r2SCAN run on Y4AuGa12 (Im-3m) finished: reflectance at 450 nm = 67 %, reflectance at 550 nm = 67 %, reflectance at 633 nm = 67 %, reflectance at 650 nm = 67 %
r2SCAN run on BaCoRuGe2 (I-4m2) finished: ΔEf = -0.41 eV atom⁻¹
r2SCAN+U shifted to the HSE06 gap run on Tl2Nb6VCl18 (R-3) finished: theoretical absorption onset relative to the band gap = 0.08 eV, lowest photon energy with direct absorption coefficient α_dir ≥ 10 μm⁻¹ = 1.47 eV, α_dir(589 nm) = 2.0 per μm, η_max of an ideal 0.5 μm thick solar cell (direct transitions only) = 26.2 %
HSE06 run on Ce2AlVO6 (P21/c) finished: theoretical minimum direct band gap = 2.79 eV
r2SCAN+rVV10 run on Ho(C2O4)F·4H2O (C2/c) (remark: 4f levels left out) finished: theoretical minimum direct band gap = 4.37 eV
HSE06 run on NaFe2(SO3)2(OH)·H2O (P-1) finished: theoretical VBM–CBM gap = 3.49 eV
r2SCAN run on MgMn4S8 (R-3m) finished: atomic volume = 19.3 Å³/atom
r2SCAN shifted to the HSE06 gap run on Rb7NaZn2O6 (P-1) finished: refractive index extrapolated to infinite wavelength = 1.74, optical dielectric constant = 3.03, refractive index at a wavelength of 589 nm = 1.79, birefringence Δn at long wavelengths = 0.053, Δn at 589 nm = 0.074, Abbe no. = 17
r2SCAN run on Mg5Ag3 (I4/mcm) (remark: metallic, and in good metals electrons carry most of the heat) finished: B/G ratio = 1.80, longitudinal wave velocity = 4.67 km/s, transverse speed of sound = 2.64 km/s, average elastic wave velocity vm = 2.94 km/s, θD = 326 K, lower limit of lattice thermal conductivity = 0.77 W/mK
r2SCAN+U run on CaV(PO4)2 (C2/m) finished: splitting between the top valence band and the next same-spin band = 0.34 eV
r2SCAN+rVV10 run on Na2La2PaSe6 (C2/m) finished: EFG Vzz (Na) = -0.156 ×10²¹ V/m², electric field gradient asymmetry η at the sodium nucleus = 0.51, Na quadrupolar coupling constant CQ (absolute value) = 0.392 MHz, frequency of the uppermost Na NQR line = 0.204 MHz, EFG Vzz (La) = 5.64 ×10²¹ V/m², electric field gradient asymmetry η at the lanthanum nucleus = 0.14
r2SCAN shifted to the HSE06 gap run on Na2Mg3F8 (C2/m) finished: lowest photon energy with direct absorption coefficient α_dir ≥ 1 μm⁻¹ = 9.20 eV, theoretical absorption onset relative to the band gap = 0.19 eV, lowest photon energy with direct absorption coefficient α_dir ≥ 10 μm⁻¹ = 9.65 eV, α_dir(589 nm) = 0.00 per μm, η_max of an ideal 0.5 μm thick solar cell (direct transitions only) = 0.0 %
r2SCAN run on Mg4Au2In (R-3m) finished: maximum ρλ over the transport axes = 15.1 ×10⁻¹⁶ Ω m²
r2SCAN shifted to the HSE06 gap run on BaLaMnN4 (P21/m) finished: principal index of refraction at λ = 589 nm with vibration direction 36° from c = 2.93, refractive index nb at 589 nm = 2.99, principal refractive index at 589 nm (19° from a) = 3.04
r2SCAN run on BaRuIrGe2 (I-4m2) finished: Re(ε) at 633 nm = 5.3, imaginary part of the relative permittivity at 633 nm = 13
r2SCAN run on ScNiB3 (Cmcm) finished: theoretical VBM–CBM gap = 0.00 eV